Calculated properties

We ran r²SCAN on HSE06 geometries on Pd<sub>Sn</sub> in tetragonal rutile SnO<sub>2</sub> (charge +1, spin 1/2, about C2v symmetry, nucleus: Sn with 6 O at 2.06 to 2.13 Å, 4.84 Å from the atom with the most spin) (remark: the isotropic part lacks core polarization) and found that its a<sub>iso</sub>(¹¹⁹Sn) is 5.54 MHz and its A<sub>dip</sub>(¹¹⁹Sn) (A∥ = A<sub>iso</sub> + 2A_dip) is 0.14 MHz.